Computed values

formula, system, method, remark, transition level above valence band of monoclinic HfO2 (+2/+1) [eV]
complex of one oxygen vacancy and 2 hydrogen atoms near the m-HfO₂(001)/a-SiO₂ interface, 0.5 Å into the monoclinic HfO2 from interface 2, HSE06, one site in one model; a metastable level; a nearby site is lower; a lower state of another sort isn't counted; this method missed its lab check, 4.21